First-principles data

Crystal, Space group, Case, Functional, Result
hexagonal MoS4Ta, No. 187, biaxially strained by +2% in the (0001) plane, PBE+D3(BJ), mean atomic volume 18.7 Å³ per atom
MoSi2-type Au2Al, I4/mmm, at 16 GPa, PBEsol, length of lattice vector a 3.220 Å; c-axis lattice parameter 8.585 Å; volumetric mass density 15.71 g/cc; mean distance to the closest neighbouring atom 2.644 Å; shortest Al nearest-neighbour distance 2.644 Å; longest Al bond length in the first coordination shell 3.220 Å
Nb2CrN3, P-6m2, -, PET-OMat-S (machine-learned potential), lowest zone-centre optic mode frequency (negative when imaginary) 75.83 cm⁻¹
tetragonal BrCs2H, No. 123, -, revPBE, directionally averaged hole effective mass (harmonic mean) 1.562 m0
cubic BaCaO6SbY, No. 216, -, PBE, heat of formation -2.58 eV per atom
orthorhombic ordered SnS0.5Se0.5, No. 25, lattice fixed to that of Pb2SSe, PBE, mean distance to the closest neighbouring atom 2.843 Å; average of the 6 shortest interatomic distances from the Sn site 3.074 Å
orthorhombic AlGaNP, No. 26, biaxially strained by -0.75% in the (001) plane, HSE06@PBE, theoretical band gap 0.98 eV
monoclinic Al5As2InP4, No. 8, -, PBEsol, heat of formation -0.45 eV per atom
trigonal Cd3SeTe2, No. 156, "P3m1 ordering, 17% unlike pairs", HSE06@PBE, theoretical band gap 1.05 eV
orthorhombic HfO6Sr2Ti, No. 25, biaxially strained by +1.2% in the (001) plane, PBEsol, conduction-band effective mass 1.26 m0
alpha-calcium fluoride, -, uniaxial strain ε = -1.5% along [110], r2SCAN, lowest zone-centre optic mode frequency (negative when imaginary) 264.9 cm⁻¹
monoclinic Al6As2P3Sb, No. 8, -, LDA, theoretical E_g (direct) 0.796 eV